Calculated properties

Q: What does SevenNet-0 (machine-learned potential) give for V2AlGaO6 (space group R3)?
A: The transverse acoustic velocity vT in polycrystalline form is 3.076 km/s and the elastic-constant Debye temperature TD is 479.7 K.

Task: estimate the PET-OMat-S (machine-learned potential) result for hexagonal WSi₂.
Answer: formation energy per atom -0.26 eV per atom
When WSi2 (I4/mmm) is measured, the formation enthalpy is -94.1 kJ/mol (298 K).

Task: estimate the PBEsol result for the (112̄0) facet of GdLaO₃ (space group P3m1) (3.8 Å thick film).
Answer: valence band maximum below the vacuum level 4.25 eV

Task: estimate the PBE+D3(BJ) result for Al substituting for W (site 2 of 2) in W2MoVS8 (space group Pmm2) (1 in 4).
Answer: substitution energy 2.35 eV